Task: estimate the DFT-r2SCAN result for LiAuS in No. 70.
Answer: nuclear quadrupole resonance (NQR) frequency of lithium-7 0.043 MHz and ⁷Li quadrupolar coupling constant 0.075 MHz

Q: What does DFT-r2SCAN give for Li$_5$N$_2$H in No. 44?
A: The nuclear quadrupole resonance (NQR) frequency of lithium-7 is 0.296 MHz and the ⁷Li quadrupolar coupling constant is 0.591 MHz.